{"formula": "Hf0.5Zr0.5O2/SiO2 on Si(001)", "case": "O atom (bonded to 2 Si at 1.63 to 1.65 Å with an angle of 166°; 4.7 Å from the defect's centre; 2.6 Å into the amorphous SiO2 from the Si/SiO2 interface at the channel's lower face) at an O vacancy (charge 0; 0.9 Å into the amorphous Hf0.5Zr0.5O2 from the SiO2/Hf0.5Zr0.5O2 interface nearest the channel's lower face) in a stack", "xc": "PBEsol ΔSCF on HSE06 geometries", "remark": "atoms' shifts narrowly missed their lab check; one small model of the interface", "O 1s core-level shift (CLS) referenced to the same atom in the defect-free cell [eV]": -0.20, "O 1s core-level shift in the initial-state approximation, with respect to the same atom in the absence of the defect [eV]": -0.18, "O 1s ΔBE, final-state part (with defect minus without, same atom) [eV]": -0.02}
{"formula": "ordered Hf0.5Zr0.5O2", "sg": "Pc, No. 7", "case": "Al_{Hf}-W_{Hf} associate, polar orthorhombic phase, Hf and Zr in alternate (001) planes, charge -2, spin 3/2, about C1 symmetry, nucleus: Hf with 7 O at 2.03 to 2.27 Å, 3.41 Å from the atom with the most spin", "xc": "DD-PBE0 on HSE06 geometries", "atomic spin population (Voronoi partitioning) [electrons]": 0.007}
{"formula": "GaP(110) at zero adsorbate coverage", "case": "etch step *GaBr + HBr(g) → *GaBr-Br + H (on 1 P), where Br is shared with Ga (HBr splitting its H-Br bond; once the site has reacted with 1 HBr), surface unit cell of 1.25 nm²", "xc": "rev-vdW-DF2//r²SCAN+rVV10", "remark": "not checked against measurements; a barrierless path may exist; a higher saddle may lie on the way; the product is barely a minimum; the saddle covers only a later part of the step; the saddle covers only part of the step", "energy barrier for the back reaction [eV]": 0.02}
{"formula": "monoclinic HfO2", "case": "P_{O}, threefold-coordinated O site, charge state -1, P displaced off-site on relaxation", "xc": "PBEsol", "d(P–Hf) for the nearest Hf atom among the neighbours of P and of its original site [Å]": 2.39, "P–Hf stretching force constant for the nearest Hf among the neighbors of P and of its initial site [eV/Å²]": 10.7, "2nd shortest P–Hf distance, counting neighbors of P and of its unrelaxed position [Å]": 2.39, "P–Hf bond-stretching force constant k (2nd closest Hf among the neighbours of P and of its original site) [eV/Å²]": 11.9, "phosphorus–hafnium separation (3rd closest Hf atom neighbouring P or its initial position) [Å]": 2.58, "longitudinal spring constant between phosphorus and its 3rd nearest hafnium atom among the neighbors of its relaxed and initial positions [eV/Å²]": 4.5}
{"formula": "Mo(CO)6* on bixbyite In2O3(111) fluorinated with 3.4 bridging F per nm²", "case": "molecularly adsorbed at 0.56 per nm²", "xc": "ωB97M-V//r²SCAN+rVV10", "remark": "not checked against measurements", "ΔE_ads (negative means binding) [eV]": -0.73}
{"formula": "Ge(OH)2F-GeH3 + HO2⁻ reaction (aqueous Ge-Ge oxidation, cluster model of Ge)", "case": "with 3 extra water molecules treated explicitly, 1 mol L⁻¹ etchant, oxidation via a multistep mechanism", "xc": "r²SCAN-D4/SMD//B3LYP-D4", "remark": "this method missed its lab check; ωB97M-V's barriers for Ge and SiGe are far above those from measured etch rates", "Gibbs free energy barrier at 25 °C (largest rise from the reactants or any preceding minimum) [kJ mol⁻¹]": 30.7, "base-10 logarithm of the per-bond Eyring rate in s⁻¹ at 25 °C and an etchant concentration of 1 mol L⁻¹": 7.4}
{"formula": "AlN in the wurtzite structure with 12.5% Mg and 12.5% Zr cation substitution and sequential dopant filling of adjacent basal planes", "case": "lowest unconstrained ferroelectric switching pathway identified for 48 f.u., Al36Mg6Zr6N48 supercell, zero external stress", "xc": "r²SCAN", "remark": "not checked against measurements", "barrier height for polarization switching [meV per formula unit]": 68.3}
{"formula": "YAG (Y3Al5O12)", "sg": "Ia-3d, No. 230", "case": "Ni_{i}, chemical potentials referenced to the elemental phases", "xc": "HSE06", "remark": "a lower state may be missing; a hybrid suits this metal reservoir poorly; not checked against measurements", "defect formation enthalpy with the Fermi energy at midgap [eV]": 3.28, "favoured charge state with the Fermi energy at the middle of the band gap [e]": 2, "formation energy in the +3 charge state with the Fermi level at the valence band maximum [eV]": -3.44, "formation energy in the +2 charge state with the Fermi level at the valence band maximum [eV]": -3.00, "formation energy in the +1 charge state with the Fermi level at the valence band maximum [eV]": 0.20, "formation energy in the 0 charge state with the Fermi level at the valence band maximum [eV]": 4.66}
{"formula": "V_O + N near the interface of a-Al2O3 on a-InGa3Zn2O8", "case": "within non-crystalline Al2O3, 0.7 Å from interface no. 1", "xc": "HISS", "remark": "one site in one model; a lower state of another sort isn't counted; a lower structure may be missing; includes a wider rearrangement of the stack; an unsure charge correction; not checked against measurements", "DFT reaction energy of passivation against N2 molecules, EF at mid-gap in amorphous InGa3Zn2O8 (negative values exothermic) [eV]": 3.06}
{"formula": "N_O accompanied by added F near the interface of an a-SiO2 layer on a-InGaZnO4 (model #2)", "case": "within non-crystalline InGaZnO4, 3.5 Å from interface no. 1", "xc": "TASK", "remark": "one site in one model; a metastable level in HSE06; the glass itself may hold the carrier; its depth differs with its charge; the same calculation in HSE06 missed its lab check", "(-1/-2) charge transition level above the a-InGaZnO4 VBM [eV]": 0.55}
{"formula": "a-Ta2O5 with OH coverage of 4.7 nm⁻²", "case": "C atom (in C7H12NOZr; bonded to 3 H and N; one of 2 alike) of the adsorbed product of the step O-Zr(C5H5)(NMe2)2* + H2O → O-Zr(C5H5)(NMe2)(OH)* + HNMe2 (earlier: ZrCp(NMe2)3 binds at O-H and loses NMe2 as HNMe2), adsorbed at an areal density of 0.79/nm²", "xc": "r²SCAN ΔSCF on r²SCAN+rVV10 geometries", "remark": "not checked against measurements; one small patch, and a learned potential made the glass; the surface is metastable, as it has a lower form; the product may have lower forms", "ΔBE(C 1s) relative to C bound to 3 H and N in CpZr(NMe2)3 vapor [eV]": -0.34, "initial-state part of the C 1s shift (relative to C bonded to 3 H and N in gaseous ZrCp(NMe2)3) [eV]": 0.40, "ΔBE_fs of C 1s referenced to C bonded to 3 H and N in gaseous ZrCp(NMe2)3 [eV]": -0.74}
{"formula": "amorphous In-Ga-O with In:Ga = 2:1", "case": "Ga atom (bonded to 6 O; 3.55 Å from the defect) at an O vacancy (charge +2; the missing O was bonded to 2 In and 1 Ga; nearest metals In at 2.2 Å, In at 2.2 Å, Ga at 2.9 Å, In at 3.1 Å and Ga at 3.2 Å)", "xc": "r²SCAN", "remark": "not checked against measurements; a learned potential made the glass; without the cell's charged background, about 0.2 eV higher per unit of positive charge; with the core hole its sign may differ", "initial-state contribution to the Ga 1s binding energy shift from the average over Ga atoms in the defect-free film [eV]": -0.09, "initial-state chemical shift of the Ga 1s XPS binding energy from the same atom's defect-free value [eV]": 0.22}
{"formula": "hydroxyl-terminated wurtzite ZnO(0001) with bridging OH at a surface density of 5.6 nm⁻²", "case": "surface Zn atom (bonded to 3 O, and to N of the adsorbate; 1.4 Å below the adsorbate-free surface's top heavy atom) beside intact adsorbed pyridine, adsorbed at an areal density of 0.92/nm²", "xc": "HSE06 ΔSCF on r²SCAN+rVV10 geometries", "remark": "the slab has an unscreened polarization field; the slab's own field lowers the top's lines by roughly 0.2 eV against the substrate's; a bond of the surface opens", "Zn 2p3/2 BE shift from the substrate signal [eV]": 0.38}
{"formula": "the aqueous cleavage of the Hf-O bond of HfF3-OHf(OH)3 (a cluster model of HfO2) by water", "case": "3 further explicit waters, in pure water, hydrolysis", "xc": "LC-ωPBE-D3(BJ)/SMD//B3LYP-D4", "remark": "this method missed its lab check; the metal has fewer neighbors than in many solids, so may react far more easily than its film; the metal may hold too few waters; ωB97M-V's barriers on metals are below measured ones; forms with a further bridge, which can be much lower, were left out", "Gibbs free energy barrier at 25 °C (largest rise from the reactants or any preceding minimum) [kJ mol⁻¹]": 65.6, "log10 of the Eyring rate constant per bond (s⁻¹) in pure water at 25 °C": 1.3}
{"formula": "dehydrated a-SiO2 (strained, exposed Si sites, 1.4 free OH nm⁻²)", "case": "surface Si atom (bonded to 4 O, and to N of the adsorbate; 1.4 Å below the adsorbate-free surface's top heavy atom) beside intact adsorbed ZrCp(NMe2)3, adsorbed at an areal density of 0.69/nm²", "xc": "r²SCAN+rVV10", "remark": "one small patch, and a learned potential made the glass; the surface is metastable, as it has a lower form; partly dissociated, with a bond stretched by over 18%; at best metastable, as a reacted form is lower", "d_min(Si–O) [Å]": 1.68, "largest bonded Si–O distance [Å]": 1.93, "Si–N bond length to the adsorbate [Å]": 1.85}
{"formula": "polar orthorhombic (Pca21) ZrO2", "case": "clamped to the polar phase's (101) plane at 0% biaxial strain, in its own lowest orientation", "xc": "HSE06 on r²SCAN+rVV10 geometries", "remark": "not checked against measurements", "highest occupied level relative to that of the polar Pca2_1 film, aligned at the anions [eV]": 0.00, "ΔE_CBM vs polar Pca21 film (anion alignment) [eV]": 0.00}
{"formula": "rutile GeO2", "case": "Fe_{Ge}, charge +1, spin 3/2, about D2h symmetry, nucleus: Fe with 6 O at 1.84 to 1.88 Å, part of the defect and with the most spin", "xc": "DD-PBE0 on HSE06 geometries", "atomic spin population (Voronoi partitioning) [electrons]": 2.863}
{"formula": "Ge", "case": "Ga_{Ge}-V_{Ge} associate, at the measured lattice, charge -2, spin 1/2, about Cs symmetry, nucleus: Ge with 4 Ge at 2.45 to 2.47 Å, 4.3 Å from the atom with the most spin, mean of 2 alike", "xc": "HSE06", "remark": "probably depends on the cell's size; sensitive to the k-mesh", "atomic spin population (Voronoi partitioning) [electrons]": 0.034, "s contribution to the site's PAW-sphere spin magnetisation [electrons]": 0.002, "local p-channel spin population (PAW-sphere projection) [electrons]": 0.019, "atomic d spin population ρd (PAW sphere) [electrons]": 0.001}
{"formula": "ordered Mg0.5Zn0.5O", "sg": "Pmc2_1, No. 26", "case": "Nb_{Zn}, alloy with an ordered atomic arrangement", "xc": "DD-RSH-CAM", "zero-phonon line (ZPL) for hole capture at q = +2 [eV]": 3.38, "Franck-Condon shift dFC for capture of a hole by a center of charge +2 [eV]": 1.46, "average phonon energy for hole capture in charge state +2 [meV]": 78, "lower bound on the HR factor for hole capture at charge +2": 18.8, "classical hole capture barrier from the configuration coordinate diagram (initial charge +2) [eV]": 0.63, "luminescence band maximum for radiative capture of a hole by the defect with charge +2 [eV]": 1.92}
{"formula": "F-doped 2H-MoSe2 (P63/mmc) with 2.08% of Se sites substituted (6.7×10²⁰ cm⁻³)", "case": "bulk layered material, dopants in the neutral charge state, periodically repeated, pristine-host r2SCAN+rVV10 cell, Cs (m) point symmetry at the dopant site, without SOC", "xc": "LAK on r²SCAN+rVV10 geometries", "remark": "not checked against measurements; another form is close in energy, and other methods may prefer it", "EV(doped) − EV(undoped) with the host cores aligned [eV]": -0.009, "remaining spectral weight at the top of the valence band [%]": 98, "projection of the VBM state onto F [%]": 0.2, "valence-band-edge spin splitting ΔEv (minority − majority) [eV]": 0.018, "dopant-induced CB edge shift (host-core reference) [eV]": -0.003, "unfolded spectral weight of the conduction band minimum [%]": 86}
{"formula": "wurtzite Al0.86B0.14N(0001) capacitor with short-circuited Rh(111) electrodes", "case": "monodomain ferroelectric 8 cation layers thick, fcc Rh strained to be commensurate with it, less abundant cation ordered into zigzag chains, sharp interfaces", "xc": "LDA on r²SCAN+rVV10 geometries", "remark": "the same calculation in r2SCAN+rVV10 missed its lab check; includes any change in the interface's bonding", "Φn(P away from electrode) − Φn(P toward electrode) [eV]": 0.82}
{"formula": "zinc-blende Si0.5Ge0.5", "case": "Ag_{Si}, an ordered alloy, charge -2, spin 1/2, about C1 symmetry, nucleus: Ge with 3 Si at 2.36 to 2.40 Å and 1 Ag at 2.46 Å, 3.93 Å from the atom with the most spin", "xc": "PBEsol on HSE06 geometries", "remark": "the isotropic part lacks core polarization", "isotropic component of the germanium-73 hyperfine tensor [MHz]": -23.7, "anisotropic ⁷³Ge hyperfine coupling constant b (A∥ = a + 2b) [MHz]": -4.17}
{"formula": "Cl-Si(100) surface (2×1, 1 Cl on each dimer atom)", "case": "etch step Cl(g) → Cl (on the site's own Si and its neighbour Si), with the surface's Si-Si (the named bond) parted (the first reaction of Cl• near the Si-Si dimer bond of (*Si)2(*SiCl)SiCl; doped with As; As in place of a subsurface Si, two bonds from the site), 1.18 nm² supercell", "xc": "r²SCAN+rVV10", "remark": "a state is metallic, and so sensitive to the k-mesh; for very heavy doping, and the dopant's effect is uncertain by about 0.1 eV; without the halogen atom's spin-orbit coupling", "ZPE correction to the reaction energy (separated reactants → product) [eV]": 0.02}
{"formula": "the reaction SiHCl3* → SiCl3* + H* on Si-terminated MnP-type RhSi(011) (axes b < a < c) precovered with 3.8 CH2CHCH2 per nm²", "case": "1.58 nm² cell", "xc": "optB88-vdW//rev-vdW-DF2", "remark": "the same calculation in rev-vdW-DF2 missed its lab check on clean surfaces' barriers; the layer has a lower arrangement that the search missed; the layer rearranges into a higher form than its reference, and a lower one may exist; it binds differently on the clean surface; further bonds break past the saddle", "change in transition-state energy from the clean surface, with both energies relative to the gas [eV]": 0.19}